Simulation summary

Crystal & System & Method & Remark & Result \\
\hline
SiO$_2$(101) (α-cristobalite, 4.9 single silanols/nm²) & band of the antisymmetric C-H stretch of CH3 bonded to two Al (the lower in wavenumber of 2 such; one mode per cell) at the reacting site after the step O-SiMe3* + Al2Me6 → O-Al2Me5* + SiMe4 (earlier: SiMe3(NMe2) binds at O-H and loses NMe2 as HNMe2), lateral cell size 1.6 nm² & DFT (PBEsol) & such values missed their lab check in r2SCAN+rVV10; the product may have lower forms & harmonic vibrational wavenumber ν̃ 3037 1/cm \\
a-InGaZnO$_4$ (6.9 OH/nm²) & band of the C-C stretch of CH3 bonded to C (mixed with the rock of CH3 bonded to C; the 2nd highest in wavenumber of 4 such; one mode per cell) at the reacting site before the step O-SiH2(NHtBu)* + H2O → O-SiH2(OH)* + tBuNH2 (earlier: SiH2(NHtBu)2 binds at O-H and loses NHtBu as tBuNH2), lateral cell size 1.2 nm² & DFT (PBEsol) & such values missed their lab check in r2SCAN+rVV10; one small patch, and a learned potential made the glass & harmonic vibrational wavenumber ν̃ 888 1/cm \\
amorphous Si$_3$N$_4$ surface terminated with 4.3 NH$_2$ and 4.3 NH groups per nm² & band of the N-H stretch of NH bonded to two Si (one mode per cell) at the reacting site before the step N-H* + Hf(NMe2)4 → N-Hf(NMe2)3* + HNMe2, lateral cell size 1.2 nm² & r²SCAN+rVV10 & such values missed their lab check in r2SCAN+rVV10; one small patch, and a learned potential made the glass & harmonic vibrational wavenumber ν̃ 3553 1/cm; fundamental frequency in the Morse oscillator model 3394 1/cm; harmonic wavenumber after deuteration (H → D) 2599 1/cm \\
otherwise H-covered Si(110) & band of the Si-H stretch of SiH bonded to three Si (one mode per cell) beside the reacting site before the step SbH3(g) → SbH2* + H* (at two bonded surface atoms (bare Si and bare Si)), 1.3 nm² cell & r²SCAN+rVV10 & - & harmonic vibrational wavenumber ν̃ 2157 1/cm; fundamental frequency in the Morse oscillator model 2077 1/cm; harmonic wavenumber after deuteration (H → D) 1551 1/cm \\